DFT results

With r²SCAN+rVV10, we obtain for Pca2₁ HfO<sub>2</sub> with 6.25% Ti on the cation sites (on a (001) polar-phase template at +1% epitaxial strain, in its own energetically favored orientation, one Hf<sub>30</sub>Ti<sub>2</sub>O<sub>64</sub> quasirandom configuration) a CN_eff(Ti) of 5.7, a mean bond length of titanium atoms of 2.007 angstrom, a CN_eff(Hf) of 6.7, a mean bond length of hafnium atoms of 2.132 angstrom, a CN_eff(O) of 3.4 and a mean bond length of oxygen atoms of 2.122 angstrom.
Calculations on Y-substituted perovskite BaTiO<sub>3</sub> (1 Y_Ti + 1 H_i per 8 f.u.) (lowest-energy config. found, stress σ = 0, s.g. P1) with r²SCAN+rVV10 (remark: not checked against measurements) yield a CN_eff(Ti) of 4.6, a max. Ti displacement from ideal site of 0.33 angstrom, an avg. bond distance for Y of 2.217 angstrom, a shortest Y–X bond (X = any bonded atom) of 2.207 angstrom, a CN_eff(Y) of 6 and a max. Y displacement from ideal site of 0.06 angstrom.